orthorhombic MgY2Co2 (Immm), at 1.5 GPa by PBEsol+DMFT => largest lasting moment of a d shell in the paramagnet 0.162 μB, largest instantaneous moment of a d shell 1.425 μB, mass enhancement of the quasiparticles 1.271
FeAlF5 (Immm) by PBEsol+DMFT => largest lasting moment of a d shell in the paramagnet 3.927 μB, largest instantaneous moment of a d shell 3.937 μB